Ti4C3N (R-3m), P-for-N substitution (P(N)), 1/4 substitution / MACE-MPA-0 (machine-learned potential) / substitution energy: 2.8 eV